First-principles data

AlO$_{3}$Sc (No. 148) / AM05 / heat of formation -3.16 eV atom⁻¹